| compound | symmetry | case | theory | remark | result |
|---|---|---|---|---|---|
| tetragonal Ca4LaSe5 | I4/mmm | (100) surface plane, film thickness 8.3 Å | r²SCAN | doubtful | density of states within about 0.2 eV of the Fermi level 0.294 states/eV per atom |
| Ti2WGe2 | P4/mbm | neutral N interstitial, 30-atom cell, from the pure elements | r²SCAN | - | defect formation energy -0.76 eV |
| monoclinic ordered In0.375Ga0.5Al0.125Sb | Cm | neutral aluminum on the indium site (site 2 of 3), 48-site supercell | r²SCAN+rVV10 | - | calculated gap between filled and empty levels 0.038 eV |
| monoclinic ordered W0.8Mo0.2S1.2Te0.8 | Cm | - | LDA | - | calculated smallest direct gap 1.270 eV |
| VSe2 | - | sheet | optPBE-vdW | doubtful: the moment doesn't fit the electron count, so bands are partly filled on this k-mesh | largest spin moment on one atom 0.940 μB |
| trigonal Co2In3 | P-3m1 | - | PBEsol | doubtful: two programs disagree under PBEsol | spin polarisation near the Fermi level -24.90 % |
| Mg3IrGa3Ge2 | P31m | Sn substituting for Ge, 1 in 6 | r²SCAN | - | substitution energy 0.46 eV |
| La2AuZnSi2 | P-6m2 | (11-20) surface, 10.6 Å film | PBEsol | - | surface energy 1.35 J/m² |